{"compound": "wurtzite GaN", "space_group": "P6₃mc, hexagonal", "system": "Mn-H pair (Mn_Ga–Hᵢ), charge +1, spin 2, about Cs symmetry, nucleus: N with 4 Ga at 1.98 to 2.02 Å and 1 Mn at 2.43 Å, 2.43 Å from the atom with the most spin", "method": "r²SCAN on HSE06 geometries", "remark": "in a test radical the isotropic part was over 25% off the all-electron value", "isotropic hyperfine parameter A_iso of ¹⁴N [MHz]": 8.01, "axial part b of the ¹⁴N hyperfine interaction (A∥ = a_iso + 2b) [MHz]": 0.97}
{"compound": "baddeleyite-type HfO₂", "system": "Lu-Sc pair (Lu_Hf–Sc_Hf), charge -1, spin 1/2, about C1 symmetry, nucleus: Hf with 7 O at 2.04 to 2.23 Å, 2.2 Å from the atom with the most spin", "method": "hybrid DFT (HSE06)", "remark": "this charge is never the stable one", "Voronoi spin population of the atom [electrons]": -0.012, "l = 1 component of the spin population in the atom's PAW sphere [electrons]": -0.001, "d-projected spin magnetization within the atom's PAW sphere [electrons]": -0.012}
{"compound": "amorphous multicomponent oxide with In, Ga and Zn cations in a mole ratio of 1:2:1", "system": "Zn atom (bonded to 5 O; to 4 O without the defect; 3.97 Å from the defect) at an O vacancy with one H 2.4 Å away (charge -1; as H on metal; the missing O was bonded to 3 Ga; the metals nearest to the vacant site are Ga at 1.4 Å, Zn at 2.0 Å, Ga at 2.3 Å, Zn at 3.0 Å and Ga at 3.2 Å)", "method": "DFT (r2SCAN)", "remark": "such values missed their lab check; a learned potential made the glass; metals trap two of the electrons, and in HSE06 such forms are almost never as stable as charge +1; the sign means little, as η is near 1", "⁶⁷Zn quadrupolar coupling constant C_Q [MHz]": -32.2, "EFG asymmetry parameter η": 1}
{"compound": "HfO₂ (polar orthorhombic Pca2₁) doped with Y on 12.5% of the cation sublattice and charge-balanced by vacancies on 3.12% of O sites", "system": "ε = +2% (biaxial), (111) film, Hf₂₈Y₄O₆₂ SQS supercell, uniform P reversal along the tetragonal-mediated path", "method": "r²SCAN+rVV10", "average anion displacement relative to the cations [Å]": 0.408, "effective charge of an anion over its travel [e]": -1.98}